Calculated properties

Calculations on Li on Mg's site in MgO (Fm-3m) (charge +1, spin 1, about Cs symmetry, nucleus: O with 6 Mg at 2.08 to 2.14 Å, 2.96 Å from the atom with the most spin, mean of 2 alike) with r²SCAN on HSE06 geometries (remark: HSE06, which gave the structure, may spread the hole too far) yield a CQ(¹⁷O) of -0.81 MHz and an atomic spin population (Voronoi partitioning) of 0.042 electrons.
With r²SCAN with HSE06 band edges, we obtain for a Li substitutional on Bi (LiBi) in Aurivillius-phase SrBi₂Ta₂O₉ (Cmc2₁) (remark: a charge may not be stable; the host's gap is unsure; the carriers probably lie mostly on the host's atoms) an E(3+/2+) - E_VBM of 0.95 eV, an E_CBM - E(3+/2+) of 2.81 eV, an E(2+/2−) - E_VBM of 1.14 eV and an E_CBM - E(2+/2−) of 2.63 eV.